DFT results

According to mBEEF, Ta-site La in Heusler TaCo2Al (1 of 8 replaced) (remark: doubtful: it includes the strain energy of another functional's geometry) has a substitutional energy of 2.80 eV.